First-principles data

crystal; system; method; remark; log10 k (s⁻¹) for barrier crossing from the adsorbed state, 1000 °C
otherwise H-covered Si(001)-2×1; "reaction C2H4(g) → C2H4* (addition to dangling bonds; one C atom bonds to each site) at the two atoms of one dimer (bare Si and bare Si), 2.36 nm² cell"; transition-state theory on rev-vdW-DF2//r²SCAN+rVV10; r2SCAN+rVV10 missed its lab check on barriers; 11.9